Calculated properties

formula, case, method, remark, "log10 of the net rate per site in s⁻¹, ignoring competing reactions (150 °C)", "log10 of the net rate per site in s⁻¹, ignoring competing reactions (250 °C)", "log10 of the net rate per site in s⁻¹, ignoring competing reactions (350 °C)", "log10 of the net rate per site in s⁻¹, ignoring competing reactions (450 °C)"
methylated amorphous SiO₂ with 2.8 × 10¹⁴ Si-CH₃/cm² and 1.4 × 10¹⁴ OH/cm² (SiOCH model), "reaction O-H* + Ru(tmm)(CO)3 → O-Ru(CO)3(tmm·H)* (Ru(tmm)(CO)3 = tricarbonyl(trimethylenemethane)ruthenium), 1.45 nm² cell, gas at 10 Pa", transition-state theory on ωB97M-V//r²SCAN+rVV10, "r2SCAN+rVV10 missed its lab check on sticking probabilities; one patch of a glass that a learned potential made; the product can fall back, so it assumes a further step that takes 1 s; the saddle may be that of another motion; the slab may have a lower form", -8.8, -7.3, -7.5, -8.3